Fe2PdNi6 (C2/m), (001) slab, 14.3 Å thick film
functional: DFT-PBEsol
electron work function: 4.6 eV